r²SCAN+rVV10 gives an O vacancy near the interface of amorphous Al2O3 on amorphous SiO2 (6.1 Å into the amorphous SiO2 from interface 1, total charge 0, reaction: among the atoms of Si-Si + HF, a step that breaks F-H and forms Si-H and Si-F) (remark: one path at one site in one model; may include a change elsewhere in the stack; the reactants have a lower arrangement; not checked against measurements) an EIS relative to neutral site + HF(g) of -0.37 eV.